DFT results

[HSE06 on r²SCAN geometries] InGaZnO₄ (amorphous), Zn atom (bonded to 4 O; 3.81 Å from the defect) at an O vacancy (charge 0; the missing O was bonded to 3 In; nearest metals In at 1.7 Å, In at 1.8 Å, In at 2.1 Å, Zn at 3.1 Å and In at 3.2 Å) (remark: such values missed their lab check; a learned potential made the glass): ⁶⁷Zn quadrupolar coupling constant C_Q = 22.7 MHz